Relaxed structures from a DFT study of an extra F atom in amorphous Ru50Ta50

They can include metastable forms, forms that only their symmetry keeps from distorting, and reference structures, such as a clean host or a free molecule. Many lattices were held, and may come from another functional. Learned potentials proposed many of the starting structures, and made any amorphous part.

A cell of the glass with one added F atom (1 F, 50 Ru and 50 Ta atoms), relaxed in r2SCAN:
101
Lattice="11.4335 -0.0151 0.0539 -0.0152 12.0234 -0.1531 0.0526 -0.1505 11.7445" pbc="T T T"
Ta 1.535 3.906 -0.028
Ru 6.821 4.067 0.013
Ta 8.012 1.39 0.192
Ru 5.729 0.285 0.431
Ta 3.475 10.961 0.375
Ru 8.137 10.761 0.479
Ru 3.429 2.019 0.622
Ru 1.955 8.455 0.557
Ru 0.058 6.34 0.666
Ta 10.001 8.736 0.783
Ru 7.288 8.187 0.928
Ru 4.147 4.929 1.038
Ru 0.75 10.637 0.998
Ta 4.348 8.041 1.227
Ta 10.202 0.004 1.536
Ru 0.499 2.197 1.651
Ta 8.743 5.991 1.687
Ta 5.696 2.663 1.778
Ru 9.023 2.936 1.996
Ru 6.246 6.003 2.04
Ta 2.175 6.214 2.167
Ta 5.885 10.559 2.31
Ta 11.32 4.496 2.492
Ru 3.177 9.972 2.671
Ru 4.227 0.604 2.943
Ta 2.797 3.316 2.853
Ta 1.575 0.193 2.979
Ru 8.046 0.178 3.045
Ta 0.665 8.688 2.962
Ta 8.734 9.454 2.99
Ru 5.635 8.235 3.425
Ru 10.219 7.072 3.451
Ta 7.134 4.295 3.557
Ru 10.763 10.955 3.655
Ta 10.314 1.658 3.907
Ta 4.485 5.711 3.92
Ru 3.14 7.893 4.329
Ru 9.775 4.399 4.419
Ru 1.218 5.667 4.408
Ru 0.9 2.846 4.596
Ru 5.159 2.9 4.554
Ta 7.739 7.031 4.602
Ru 7.144 10.015 4.74
Ta 6.04 0.495 4.803
Ru 8.001 2.233 4.832
Ta 1.854 10.14 5.122
Ru 4.38 10.568 5.106
Ta 3.022 1.198 5.214
Ta 8.782 11.808 5.522
Ru 2.99 4.021 5.603
Ta 10.36 9.211 5.574
Ru 9.883 6.444 6.038
Ru 0.926 7.792 5.986
Ta 5.399 8.203 6.037
Ta 0.246 0.264 6.126
Ru 5.65 5.326 6.159
Ta 8.115 4.416 6.293
Ta 3.081 6.326 6.49
Ru 10.13 2.439 6.58
Ta 0.335 4.713 6.765
Ru 8.069 8.633 6.807
Ru 4.804 0.832 7.222
Ru 1.72 2.153 7.173
Ta 7.129 1.881 7.336
Ru 3.345 8.963 7.328
Ta 6.576 10.921 7.41
Ta 4.428 3.335 7.553
Ta 2.773 11.545 7.608
Ta 7.257 6.628 7.845
Ta 0.69 9.723 7.816
Ru 9.716 10.418 7.989
Ta 10.365 7.437 8.176
Ta 9.475 0.833 8.464
Ru 6.503 4.093 8.641
Ru 2.327 4.469 8.615
Ru 1.738 7.15 8.576
Ru 4.552 6.272 8.672
Ru 0.504 0.278 8.819
Ta 9.415 4.764 8.765
Ru 5.996 8.719 8.762
Ta 0.223 2.885 9.147
Ru 2.986 1.814 9.483
Ru 4.577 11.132 9.498
Ru 7.433 11.585 9.702
Ru 8.352 2.612 9.78
Ru 0.117 5.408 9.81
Ta 8.382 8.936 9.845
F 7.65 5.913 9.888
Ta 5.67 1.56 9.974
Ta 3.686 8.504 10.027
Ru 1.826 10.346 10.134
Ta 4.38 3.953 10.411
Ta 0.358 8.171 10.427
Ta 10.356 10.911 10.52
Ta 2.668 6.144 10.92
Ru 9.408 6.79 10.913
Ta 5.862 6.441 10.951
Ru 10.576 1.553 11.216
Ta 5.993 9.576 11.201
Ta 1.523 0.668 11.273
Ta 9.921 3.97 11.591

A cell of the glass with one added F atom (1 F, 50 Ru and 50 Ta atoms), relaxed in r2SCAN:
101
Lattice="11.7462 -0.0309 0.1008 -0.0328 11.5284 0.1656 0.1004 0.1648 11.9206" pbc="T T T"
Ta 6.026 8.835 0.199
Ta 9.833 0.097 0.273
Ru 8.388 7.495 0.346
Ta 3.59 4.2 0.446
Ru 10.532 9.149 0.499
Ta 6.137 5.862 0.621
Ta 10.728 6.385 0.699
Ru 1.659 2.599 0.979
Ru 4.333 1.421 1.141
Ru 8.699 2.895 1.056
Ru 11.227 3.991 1.152
Ta 3.365 7.728 1.169
Ta 7.034 0.836 1.41
Ru 8.035 10.019 1.775
Ru 5.969 3.547 1.941
Ru 0.649 7.706 2.037
Ru 11.361 1.107 2.068
Ta 4.878 10.492 2.183
Ta 8.174 5.103 2.323
Ta 1.5 5.309 2.527
Ru 6.565 7.721 2.503
Ta 0.006 10.152 2.532
Ta 2.41 0.671 2.702
Ru 2.558 9.627 2.671
Ta 9.422 8.03 2.814
Ru 3.358 3.381 2.947
Ta 4.584 5.696 3.125
Ta 9.328 0.05 3.302
Ta 10.043 3.033 3.314
Ru 10.572 5.703 3.35
Ta 5.112 1.63 3.712
Ru 7.725 2.193 3.742
Ru 0.654 3.023 3.771
Ru 2.685 7.231 3.894
Ru 6.58 11.198 4.134
Ta 4.926 8.548 4.441
Ta 0.091 7.682 4.549
Ta 0.347 0.491 4.69
Ru 5.809 4.058 4.651
Ta 7.093 6.44 4.68
Ta 7.91 9.193 4.828
Ru 3.842 10.968 4.9
Ru 2.78 1.942 5.103
Ru 8.601 4.485 5.083
Ru 2.232 4.718 5.08
Ru 1.709 9.508 5.17
Ru 10.541 9.832 5.181
Ru 9.423 7.222 5.672
Ta 11.391 4.914 5.756
Ru 4.569 6.407 5.79
Ru 8.726 0.18 5.865
Ta 9.955 2.416 6.189
Ta 7.117 2.36 6.324
Ru 4.888 1.331 6.407
Ta 2.08 6.799 6.562
Ta 6.079 10.593 6.558
Ta 0.998 2.555 6.721
Ta 4.023 3.981 6.681
Ta 6.601 7.857 6.986
Ru 2.108 11.411 7.036
Ru 11.144 0.125 7.139
Ru 6.443 4.823 7.212
Ta 3.541 9.121 7.301
Ta 0.329 9.196 7.305
Ta 8.832 5.453 7.45
Ta 9.028 9.753 7.631
Ru 11.466 6.642 7.746
Ru 3.086 2.121 8.123
Ru 1.684 4.729 8.077
Ru 7.315 0.462 8.331
Ta 4.478 6.467 8.441
Ta 10.856 3.803 8.577
Ru 4.41 11.33 8.664
Ta 5.634 2.461 8.834
Ru 8.334 3.247 8.832
F 8.897 7.098 8.887
Ta 9.747 0.927 8.983
Ru 6.377 9.44 8.967
Ru 0.743 1.314 9.21
Ta 1.961 10.638 9.418
Ta 1.773 7.478 9.455
Ru 3.839 4.208 9.691
Ru 6.509 5.059 9.9
Ru 11.039 10.345 9.924
Ta 10.506 7.946 10.021
Ta 7.191 7.356 10.058
Ta 4.142 8.939 10.199
Ru 11.508 5.581 10.28
Ta 1.331 3.53 10.52
Ta 8.372 10.213 10.642
Ta 3.453 1.646 10.71
Ru 7.953 1.475 10.889
Ru 10.508 2.616 10.919
Ru 4.35 6.604 11.008
Ta 5.734 11.573 10.968
Ta 8.916 4.776 11.098
Ta 6.101 3.111 11.439
Ru 1.32 8.845 11.49
Ta 0.993 0.279 11.713
Ru 1.794 6.003 11.934
Ru 3.326 10.675 11.993

A cell of the glass after its guest was taken out (50 Ru and 50 Ta atoms), relaxed in r2SCAN:
100
Lattice="11.7462 -0.0309 0.1008 -0.0328 11.5284 0.1656 0.1004 0.1648 11.9206" pbc="T T T"
Ta 6.074 8.812 0.193
Ta 9.852 0.176 0.276
Ta 3.609 4.204 0.428
Ru 8.404 7.514 0.378
Ru 10.527 9.183 0.515
Ta 6.185 5.882 0.564
Ta 10.734 6.381 0.705
Ru 8.613 3.093 0.937
Ru 1.678 2.62 0.971
Ru 4.371 1.445 1.127
Ru 11.241 3.961 1.094
Ta 3.392 7.723 1.18
Ta 7.084 0.932 1.448
Ru 8.025 10.077 1.779
Ru 5.96 3.55 1.923
Ru 0.652 7.677 2.041
Ru 11.415 1.058 2.153
Ta 4.925 10.512 2.193
Ta 8.078 5.107 2.47
Ta 1.514 5.289 2.516
Ru 6.577 7.736 2.524
Ta 0.03 10.12 2.492
Ta 2.462 0.686 2.654
Ru 2.573 9.626 2.661
Ta 9.416 8.037 2.826
Ru 3.374 3.395 2.96
Ta 4.64 5.706 3.096
Ta 10.009 3.042 3.204
Ru 10.549 5.663 3.363
Ta 9.343 11.543 3.519
Ta 5.115 1.648 3.74
Ru 7.76 2.191 3.764
Ru 0.609 3.04 3.753
Ru 2.714 7.208 3.877
Ru 6.589 11.207 4.169
Ta 0.111 7.651 4.533
Ta 4.943 8.519 4.47
Ru 5.901 4.081 4.608
Ta 0.52 0.346 4.725
Ta 7.141 6.414 4.772
Ta 7.908 9.182 4.842
Ru 3.838 10.972 4.849
Ru 2.768 1.942 5.089
Ru 2.21 4.721 5.077
Ru 1.786 9.425 5.211
Ru 10.567 9.788 5.187
Ru 8.683 4.4 5.357
Ru 9.426 7.205 5.704
Ta 11.329 4.901 5.758
Ru 4.563 6.361 5.774
Ta 9.973 2.225 5.997
Ru 8.663 11.555 6.125
Ta 7.052 2.259 6.285
Ru 4.804 1.252 6.469
Ta 4.045 3.948 6.645
Ta 2.086 6.786 6.559
Ta 6.099 10.577 6.591
Ta 0.973 2.551 6.691
Ru 6.514 4.815 7.13
Ta 6.609 7.806 7.067
Ru 2.178 11.418 7.066
Ta 3.531 9.107 7.342
Ta 0.345 9.186 7.304
Ru 11.162 11.594 7.28
Ru 11.383 6.671 7.772
Ta 9.064 9.367 7.758
Ta 8.809 5.968 7.885
Ru 1.615 4.734 8.069
Ru 3.048 2.156 8.154
Ru 7.266 0.462 8.354
Ta 10.714 3.793 8.429
Ta 4.433 6.435 8.432
Ru 8.301 3.262 8.68
Ta 5.634 2.492 8.812
Ru 4.336 11.345 8.818
Ta 9.71 0.893 8.892
Ru 6.322 9.501 9.016
Ru 0.694 1.31 9.192
Ta 1.717 7.452 9.482
Ta 1.898 10.608 9.456
Ru 3.818 4.232 9.69
Ru 6.505 5.163 9.748
Ta 7.405 7.468 9.948
Ru 11.006 10.332 9.938
Ta 10.34 7.847 9.995
Ru 11.423 5.548 10.229
Ta 4.132 8.93 10.207
Ta 1.274 3.543 10.469
Ta 8.417 10.213 10.645
Ta 3.456 1.673 10.714
Ru 7.972 1.527 10.836
Ru 10.433 2.709 10.813
Ta 8.886 4.974 10.921
Ru 4.348 6.614 11.01
Ta 5.78 11.602 11.042
Ta 6.13 3.166 11.38
Ru 1.334 8.845 11.504
Ta 0.983 0.355 11.699
Ru 1.762 5.975 11.897
Ru 3.356 10.706 11.962
